wurtzite beryllium monoxide, argon at an interstitial site, in the growth that favours it most, with chemical potentials relative to the elements of 0 eV for Ar | r2SCAN with HSE06 band edges (remark: a lower state may be missing; an unsure finite-size correction; the guest may have taken a host atom's site; not checked against measurements) | formation energy (charge +2, Fermi level at VBM) 6.16 eV
ordered Hf0.5Zr0.5O2 in P21, beryllium at the zirconium position, an ordered alloy, in the growth that favours it most, with chemical potentials relative to the elements of -4.85 eV for Be and -9.04 eV for Zr | r2SCAN with HSE06 band edges + a polaron self-interaction correction (remark: not checked against measurements) | formation energy (charge -1, Fermi level at VBM) 5.86 eV
orthorhombic lead(II) zirconate (PbZrO3) in Pbam, cobalt at the zirconium position, in the growth that favours it most, with chemical potentials relative to the elements of -1.77 eV for Co and -9.04 eV for Zr | r2SCAN with HSE06 band edges (remark: an unsure finite-size correction; not checked against measurements) | formation energy (charge +7, Fermi level at VBM) -1.64 eV
ferroelectric LiTaO3 in R3c, interstitial Pd, in the growth that favours it most, with chemical potentials relative to the elements of 0 eV for Pd | r2SCAN with HSE06 band edges (remark: a lower state may be missing; the guest may have taken a host atom's site; not checked against measurements) | formation energy (charge +3, Fermi level at VBM) -5.41 eV | formation energy (charge +2, Fermi level at VBM) -2.96 eV | formation energy (charge +1, Fermi level at VBM) 0.47 eV | formation energy (charge 0, Fermi level at VBM) 4.08 eV | formation energy with the Fermi level at midgap 2.47 eV
monoclinic diarsenic tritelluride, barium at the arsenic position, on the 4i site with 3 Te neighbours at a mean 2.67 Å, in the growth that favours it most, with chemical potentials relative to the elements of -4.29 eV for Ba and 0 eV for As | r2SCAN+rVV10 with HSE06 band edges (remark: a lower state may be missing; not converged with the cell's size; not checked against measurements) | formation energy (charge +1, Fermi level at VBM) 1.39 eV
cubic ordered Ga0.25Al0.75P in P-43m, ruthenium at an interstitial site, an ordered alloy, in the growth that favours it most, with chemical potentials relative to the elements of -0.7 eV for Ru | r2SCAN with HSE06 band edges (remark: a lower state may be missing; not checked against measurements) | formation energy (charge +2, Fermi level at VBM) 1.06 eV | formation energy (charge +1, Fermi level at VBM) 1.87 eV | formation energy (charge 0, Fermi level at VBM) 3.18 eV | formation energy (charge -1, Fermi level at VBM) 5.30 eV | formation energy (charge -2, Fermi level at VBM) 7.29 eV | formation energy with the Fermi level at midgap 3.03 eV
cubic ordered Ga0.875Al0.125As in F-43m, platinum at the aluminum position, an ordered alloy, in the growth that favours it most, with chemical potentials relative to the elements of -1.24 eV for Pt and -0.98 eV for Al | r2SCAN with HSE06 band edges (remark: not checked against measurements) | formation energy (charge 0, Fermi level at VBM) 2.54 eV | formation energy (charge -1, Fermi level at VBM) 3.33 eV | formation energy (charge -2, Fermi level at VBM) 4.63 eV | formation energy with the Fermi level at midgap 2.54 eV
cubic ordered AlSb0.125As0.875 in F-43m, phosphorus at the antimony position, an ordered alloy, in the growth that favours it most, with chemical potentials relative to the elements of -0.95 eV for P and 0 eV for Sb | r2SCAN with HSE06 band edges (remark: not checked against measurements) | formation energy (charge 0, Fermi level at VBM) -0.36 eV | formation energy with the Fermi level at midgap -0.36 eV
orthorhombic silicon carbodiimide nitride (Si2CN4) in Aea2, manganese at the silicon position, with chemical potentials relative to the elements of -1.38 eV for Mn and -2.98 eV for Si | r2SCAN with HSE06 band edges (remark: a lower state may be missing; the host itself is unstable; the chemical potentials are unsure; an unsure finite-size correction; not checked against measurements) | formation energy (charge +3, Fermi level at VBM) 1.76 eV
tetragonal ordered Ga0.5Al0.5Sb in P-4m2, iron at the aluminum position, an ordered alloy, in the growth that favours it most, with chemical potentials relative to the elements of -0.1 eV for Fe and -0.48 eV for Al | r2SCAN+rVV10 with HSE06 band edges (remark: not checked against measurements) | formation energy (charge 0, Fermi level at VBM) 1.43 eV | formation energy (charge -1, Fermi level at VBM) 1.94 eV | formation energy (charge -2, Fermi level at VBM) 3.21 eV | formation energy with the Fermi level at midgap 1.40 eV
galena (lead monosulfide), boron at an interstitial site, in the growth that favours it most, with chemical potentials relative to the elements of -0.15 eV for B | r2SCAN+rVV10 with HSE06 band edges (remark: a lower state may be missing; not checked against measurements) | formation energy (charge +3, Fermi level at VBM) 0.87 eV | formation energy (charge +2, Fermi level at VBM) 1.63 eV | formation energy (charge +1, Fermi level at VBM) 2.24 eV | formation energy with the Fermi level at midgap 2.07 eV
2H-molybdenum(IV) telluride in P63/mmc, beryllium at the molybdenum position, in the growth that favours it most, with chemical potentials relative to the elements of -0.92 eV for Be and -0.92 eV for Mo | r2SCAN+rVV10 with HSE06 band edges (remark: not converged with the cell's size; not checked against measurements) | formation energy (charge 0, Fermi level at VBM) 3.04 eV | formation energy with the Fermi level at midgap 3.04 eV